First-principles data

quartz-type GeO2, aluminum–silicon defect pair (Al_{Ge}–Si_{Ge}), charge 0, spin 1/2, about C1 symmetry, nucleus: Ge with 4 O at 1.73 to 1.75 Å, 3.72 Å from the atom with the most spin
functional: DFT-HSE06
remark: HSE06, which gave the structure, may spread the hole too far
quadrupole coupling eQVzz/h of ⁷³Ge: -14.0 MHz
field-gradient asymmetry η: 0.70
net spin on the atom (in its Voronoi cell): 0.000 electrons

aqueous oxidation of the Si-As bond of SiF3-AsH2 (a cluster model of arsenic-doped silicon) by H2O2, stepwise oxidative pathway, 1 M etchant, 3 added explicit waters
functional: ωB97M-V/C-PCM//B3LYP-D4
remark: this method missed its lab check
Gibbs energy barrier at 25 °C (largest rise from the reactants or any minimum reached first): 75.8 kJ/mol
log10 of the Eyring rate per bond in s⁻¹ (25 °C, 1 mol/L of etchant): -0.5

MoN (space group #62), lithium substituting for molybdenum (Li_{Mo})
functional: optB86b-vdW on r2SCAN geometries
remark: not checked against measurements; the perfect host can distort, which makes this less sure
solution energy (against bulk Li and bulk Mo): -0.77 eV

pristine (0001) facet of β-phase Si3N4, C atom (bonded to 3 H and N; C-N 1.47 Å; one of 9 alike) of intact adsorbed Ta(NMe2)5, adsorbed at an areal density of 0.67/nm²
functional: HSE06 ΔSCF on r2SCAN+rVV10 geometries
remark: not checked against measurements; the surface is metastable, as it has a lower form; at best metastable, as a reacted form is lower
core-level C 1s binding-energy shift (relative to C bonded to 3 H and N in gaseous Ta(NMe2)5): 0.92 eV

wurtzite ZnO (space group #186), osmium substituting for zinc (Os_{Zn}), M_tot = 1 μ_B at q = +3, M_tot = 0 μ_B at q = +2
functional: r2SCAN + one-dimensional multiphonon theory with HSE06 coupling
remark: the carrier changes its orbital on the way; other routes probably dominate; the repulsion is overstated; such values missed their lab check badly, and real capture can be far faster
direct multiphonon capture cross-section at 300 K (hole capture at charge +2): 1.6e-23 cm²

an O vacancy with added N near the interface of Al2O3 on Al0.25Ga0.75N(0001), 1.1 Å into the amorphous Al2O3 from interface 2, the N face, (000-1), of Al0.25Ga0.75N against Al2O3
functional: DFT-HSE06
remark: one site in one model
net spin moment (charge state 0): 1 μB
length of the N atom's shortest bond, to Al (charge state 0): 1.854 Å
intrinsic atomic orbital (IAO) charge of the N atom (charge state 0): -0.74 e
largest Hirshfeld spin of one atom, on N (charge state 0): 0.73 μB

acetylacetone (enol) adsorbed on GaN(0001), with H on three in four of the top Ga atoms, coverage 0.95 per nm², intact
functional: RPBE-D3//r2SCAN+rVV10
remark: not checked against measurements; the slab has an unscreened polarization field; at best metastable, as a reacted form is lower in r2SCAN+rVV10; a bond of the surface opens
adsorption energy (negative if bound): -1.28 eV

In-Zn-O in the amorphous phase (In:Zn at. ratio 1:1), O atom (neighbours Zn at 2.03 Å (which has 4 O), Zn at 2.03 Å (4 O), In at 2.12 Å (5 O), In at 2.21 Å (5 O)), quenched, defect-free, sample ID 7
functional: LAK ΔSCF on r2SCAN geometries
remark: not checked against measurements; a learned potential made the glass
core-level O 1s binding-energy shift (relative to its element's mean in the defect-free film): 0.38 eV

the aqueous cleavage of the Si-C bond of SiF3-CH3 (a cluster model of a low-k organosilicate) by water, 6 further explicit waters, in pure water, associative path
functional: ωB97M-V/C-PCM//B3LYP-D4
remark: this method missed its lab check
Gibbs energy barrier at 25 °C (largest rise from the reactants or any minimum reached first): 149.3 kJ/mol
log10 of the Eyring rate per bond in s⁻¹ (25 °C, in pure water): -13.4

a-InGaZnO (In:Ga:Zn = 2:1:3), Zn atom (bonded to 4 O; 3.39 Å from the defect) at interstitial H (charge -1; as H on metal; nearest metals In at 1.8 Å, Zn at 2.4 Å, Zn at 2.5 Å, In at 2.8 Å and Zn at 3.0 Å)
functional: DFT-r2SCAN
remark: not checked against measurements; a learned potential made the glass; usually not the lowest form at this charge; without the cell's charged background, about 0.2 eV higher per unit of positive charge; with the core hole its sign may differ
initial-state Zn 1s binding-energy shift (relative to its element's mean in the defect-free film): 0.03 eV
initial-state Zn 1s binding-energy shift (relative to the same atom without the defect): 0.18 eV

corundum (Al2O3), yttrium–hydrogen defect pair (Y_{Al}–H_{i}), ground-state structure at each charge state q
functional: DFT-r2SCAN
remark: not checked against measurements
lowest principal value of the elastic dipole (positive if it expands the crystal) (charge -1, Fermi level at the valence band top): 16.2 eV
middle principal value of the elastic dipole (positive if it expands the crystal) (charge -1, Fermi level at the valence band top): 36.6 eV
highest principal value of the elastic dipole (positive if it expands the crystal) (charge -1, Fermi level at the valence band top): 36.6 eV

a-InGaZnO (In:Ga:Zn = 3:1:1), O atom (of a hydroxyl; neighbours Zn at 1.98 Å (which has 4 O), In at 2.10 Å (5 O); H at 0.973 Å; 0.97 Å from the defect) at interstitial H (charge +1; as a hydroxyl; nearest metals Zn at 2.4 Å, In at 2.6 Å, In at 2.7 Å, In at 2.8 Å and In at 3.4 Å), broadened by 1 eV, energy scale aligned to the experimental peak of ZnO
functional: r2SCAN with a full core hole
remark: such values missed their lab check; a learned potential made the glass
onset of the O K-edge absorption (where the cross-section reaches 0.25 Mb): 533.47 eV
centroid of the O K-edge absorption (over 528 to 548 eV): 539.28 eV
peak energy of the O K-edge absorption (the only peak): 536.6 eV

reaction CoCp(CO)2* → CoCp(CO)* + CO* on Si-terminated CoSi2(111) precovered with 6.1 I per nm², lateral cell area: 1.49 nm²
functional: optB88-vdW//rev-vdW-DF2
remark: the same calculation in rev-vdW-DF2 missed its lab check on clean surfaces' barriers; the layer rearranges into a higher form than its reference, and a lower one may exist; the search may have missed a lower arrangement of the layer
activation barrier from the adsorbed reactant: 1.75 eV
energy of the transition state relative to the gas-phase reactant: 1.08 eV

a-InGaZnO (In:Ga:Zn = 1:4:1), Ga atom (bonded to 4 O at 1.80 to 1.88 Å), quenched, defect-free, sample ID 6
functional: r2SCAN with semicore states
remark: such values missed their lab check; a learned potential made the glass
quadrupole coupling C_Q of ⁷¹Ga: -19.7 MHz

diamond(100)-(2×1), with one H on each dimer atom, after replacing 11.9 H per nm² by Cl, removal of one surface atom as CCl(g), 1.01 nm² cell
functional: HSE06//r2SCAN+rVV10
remark: not checked against measurements; an upper bound
removal energy (at the easiest site found, with any ligands taken from the surface): 7.15 eV

Ge4Se3S (space group P-1), Mn on Ge's site, an ordered alloy, on the 2i site with 1 S + 2 Se neighbours at a mean 2.53 Å, with the pure elements as reservoirs
functional: r2SCAN+rVV10 with HSE06 band edges
remark: not checked against measurements
formation energy with Fermi level in mid gap: -0.92 eV
most stable charge with Fermi level in mid gap: 0.00 e